TiRh2Al3 in P4/mmm (+0.75% biaxial strain in the (001) plane) was studied in MS-PBEl, where its electronic density of states near the Fermi level (within about 0.2 eV) equals 0.392 states/eV per atom, its ΔE vs. the undeformed cell equals 0.939 meV atom⁻¹ and its average in-plane stress (tensile positive) equals 1.748 GPa.

Mg$_{2}$YPt$_{2}$ in I4/mmm was studied in LDA, where its electronic density of states near the Fermi level (within about 0.2 eV) equals 0.476 states/eV per atom.

Sc2AuIn in P4/mmm (at 2 GPa) was studied in HISS, where its electronic density of states near the Fermi level (within about 0.2 eV) equals 0.352 states/eV per atom.

Within r2SCAN, Ba$_{3}$Li$_{2}$Zn in P4/mmm is found to have an electronic density of states near the Fermi level (within about 0.2 eV) of 1.098 states/eV per atom, a ħω_p (directional average) of 2.857 eV, a ħω_p,ab of 2.824 eV, an intraband plasma frequency ω$_{p}$ (E ∥ c) of 2.922 eV, a directionally averaged resistivity–mean free path product of 21.37 10⁻¹⁶ Ω m² and a bulk resistivity × MFP, basal plane of 21.54 10⁻¹⁶ Ω m².